Nb8Pd (Fmmm) by r²SCAN+rVV10 -> magnetic moment 0.00 μB per atom